First-principles data

[DFT (PBEsol)] Sr-substituted polar orthorhombic HfO2 with Sr on 3.12% of cation sites and 1.56% of the O sites vacant to compensate it, film orientation (001), biaxial strain -3%, one Hf31SrO63 SQS, switching path: uniform, via tetragonal (remark: not checked against measurements): ΔEsw (switching barrier) = 66.4 meV per formula unit, total energy change on polarization reversal with the dopant configuration frozen = 37.1 meV per formula unit, Ps along c (ΔP/2) = 56.9 μC/cm2
[DFT-LDA] wurtzite Al0.67Sc0.33N with La on 8.33% of the cation sites, (0001) film at +1% biaxial strain, one quasi-random Al28Sc16La4N48 cell, uniform polarization reversal through the layered hexagonal structure (remark: not checked against measurements): ΔEsw (switching barrier) = 207.4 meV per formula unit, total energy change on polarization reversal with the dopant configuration frozen = 12.0 meV per formula unit, Ps along c (ΔP/2) = 96.4 μC/cm2
[r²SCAN+rVV10] Pca2₁ HfO2 with Al on 6.25% and Ta on 6.25% of the cation sites, zero pressure, single Hf28Al2Ta2O64 SQS realization, uniform (no nucleation or domain walls) switching through the tetragonal phase (remark: not checked against measurements; the tetragonal structure is distorted): ΔEsw (switching barrier) = 53.9 meV per formula unit, total energy change on polarization reversal with the dopant configuration frozen = 2.5 meV per formula unit, Ps along c (ΔP/2) = 49.3 μC/cm2
[DFT-LDA] wurtzite Al0.67Sc0.33N with B on 8.33% of the cation sites, stress-free, one quasi-random Al28Sc16B4N48 cell, uniform polarization reversal through the layered hexagonal structure (remark: not checked against measurements): ΔEsw (switching barrier) = 81.0 meV per formula unit, total energy change on polarization reversal with the dopant configuration frozen = 19.5 meV per formula unit
[r²SCAN+rVV10] wurtzite GaN with Lu on 50% of the cation sites, stress-free, one quasi-random Ga24Lu24N48 cell, lowest unconstrained path found for polarization reversal in 48 formula units (remark: not checked against measurements): ΔEsw (switching barrier) = 57.0 meV per formula unit
[r²SCAN+rVV10] Hf0.5Zr0.5O2 (polar orthorhombic, Pca2_1) co-doped with Y on 3.12% and Sc on 3.12% of cation sites, with charge-compensating vacancies on 1.56% of the O sublattice, zero pressure, single Hf15Zr15YScO63 SQS realization, uniform (no nucleation or domain walls) switching via Pbcm with through-plane O displacement past the cations (remark: not checked against measurements): ΔEsw (switching barrier) = 149.1 meV per formula unit, total energy change on polarization reversal with the dopant configuration frozen = 3.6 meV per formula unit, Ps along c (ΔP/2) = 66.6 μC/cm2
[DFT (r2SCAN)] polar orthorhombic (Pca21) HfO2 with Er on 6.25% of the cation sites and compensating vacancies on 1.56% of the O sites, stress-free, one quasi-random Hf30Er2O63 cell, uniform polarization reversal with the polar and spacer layers swapping roles (remark: not checked against measurements; another path to the same state is lower): ΔEsw (switching barrier) = 70.4 meV per formula unit
[DFT-LDA] polar orthorhombic (Pca21) HfO2 with Yb on 12.5% of the cation sites and compensating vacancies on 3.12% of the O sites, stress-free, one quasi-random Hf28Yb4O62 cell, lowest unconstrained path found for polarization reversal in 32 formula units (remark: not checked against measurements): ΔEsw (switching barrier) = 29.3 meV per formula unit
[DFT (PBEsol)] polar orthorhombic (Pca21) Hf0.5Zr0.5O2 with Ce on 6.25% of the cation sites, (111) film at 0% biaxial strain, one quasi-random Hf15Zr15Ce2O64 cell, uniform polarization reversal with oxygen crossing the cation planes, through Pbcm (remark: not checked against measurements): ΔEsw (switching barrier) = 152.8 meV per formula unit, total energy change on polarization reversal with the dopant configuration frozen = 0.0 meV per formula unit, Ps along c (ΔP/2) = 68.6 μC/cm2
[r²SCAN+rVV10] Al-substituted polar orthorhombic Hf0.5Zr0.5O2 with Al on 6.25% of cation sites and 1.56% of the O sites vacant to compensate it, biaxially strained (-2%) (001) film, single Hf15Zr15Al2O63 SQS, coherent polarization reversal by exchange of the polar and nonpolar spacer layers (remark: not checked against measurements): ΔEsw (switching barrier) = 40.4 meV per formula unit, total energy change on polarization reversal with the dopant configuration frozen = 31.3 meV per formula unit, Ps along c (ΔP/2) = 47.3 μC/cm2
[r²SCAN+rVV10] polar orthorhombic (Pca21) ZrO2 with La on 6.25% of the cation sites, Ce on 3.12% of the cation sites and compensating vacancies on 1.56% of the O sites, stress-free, one quasi-random Zr29La2CeO63 cell, uniform polarization reversal through the tetragonal structure (remark: not checked against measurements): ΔEsw (switching barrier) = 35.3 meV per formula unit, total energy change on polarization reversal with the dopant configuration frozen = 30.6 meV per formula unit, Ps along c (ΔP/2) = 44.4 μC/cm2
[DFT-LDA] Ga-substituted polar orthorhombic Hf0.5Zr0.5O2 with Ga on 6.25% of cation sites and 1.56% of the O sites vacant to compensate it, (111)-oriented film at 0% epitaxial strain, biaxial, one Hf15Zr15Ga2O63 special quasirandom structure, uniform switching through the Pbcm phase, oxygen ions passing through the cation planes (remark: not checked against measurements): ΔEsw (switching barrier) = 138.4 meV per formula unit, total energy change on polarization reversal with the dopant configuration frozen = 7.2 meV per formula unit, Ps along c (ΔP/2) = 70.4 μC/cm2
[DFT-LDA] lutetium-doped wurtzite AlN (8.33% of cation sites), uniform switching path through layered-hexagonal, (0001) film, ε_biax = 0%, one quasirandom Al44Lu4N48 cell (remark: not checked against measurements): ΔEsw (switching barrier) = 368.9 meV per formula unit, total energy change on polarization reversal with the dopant configuration frozen = 0.2 meV per formula unit, Ps along c (ΔP/2) = 129.1 μC/cm2
[DFT (PBEsol)] polar orthorhombic (Pca21) ZrO2 with Ga on 3.12% of the cation sites and Ta on 3.12% of the cation sites, stress-free, one quasi-random Zr30GaTaO64 cell, uniform polarization reversal with oxygen crossing the cation planes, through Pbcm (remark: not checked against measurements): ΔEsw (switching barrier) = 131.9 meV per formula unit, total energy change on polarization reversal with the dopant configuration frozen = -0.9 meV per formula unit, Ps along c (ΔP/2) = 69.0 μC/cm2
[HSE06 on r²SCAN+rVV10 geometries] Sr-substituted polar orthorhombic ZrO2 with Sr on 3.12% of cation sites and 1.56% of the O sites vacant to compensate it, (111) film biaxially strained by +2%, one Zr31SrO63 SQS, P reversal in 32 f.u., lowest path found, path unconstrained (remark: not checked against measurements): ΔEsw (switching barrier) = 22.6 meV per formula unit
[HSE06 on r²SCAN+rVV10 geometries] polar orthorhombic (Pca21) Hf0.5Zr0.5O2 with Ti on 6.25% of the cation sites, (001)-oriented film at -2% epitaxial strain, biaxial, one Hf15Zr15Ti2O64 special quasirandom structure, uniform switching through the Pbcm phase, oxygen ions passing through the cation planes (remark: not checked against measurements): ΔEsw (switching barrier) = 140.5 meV per formula unit